| formula | symmetry | case | theory | remark | resonance frequency for phonon scattering [THz] |
|---|---|---|---|---|---|
| 4H-silicon carbide | - | C-site Nb, 4H polytype, quasi-cubic (k) C site, charge +1, Nb relaxed off the site | HSE06 (partly with r2SCAN force constants) + T-matrix | not checked against measurements; the defect's scattering is probably a little low; a weak resonance can come from the cell's size; from a small supercell, whose images affect the defect strongly | 4.2 |
| cubic diamond (carbon) | - | substitutional Na, charge +1, 2 unpaired electrons | PBEsol (partly with r2SCAN force constants) + T-matrix | not checked against measurements; leaves out scattering by the defect's spin or reorientation; rough, as its spin state depends on the k-points; sensitive to a small gap between the defect's levels | 5.3 |
| wurtzite AlN | P63mc | Na on Al's site, charge -2 | PBEsol (partly with r2SCAN force constants) + T-matrix | not checked against measurements; the defect's scattering is probably a little low; a weak resonance can come from the cell's size | 5.0 |
| β-Si3N4 | P63/m | interstitial Al, charge +3 | HSE06 (partly with r2SCAN force constants) + T-matrix | not checked against measurements; the defect's scattering is probably a little low; a weak resonance can come from the cell's size; this method makes the pure crystal's conductivity far too high | 3.9 |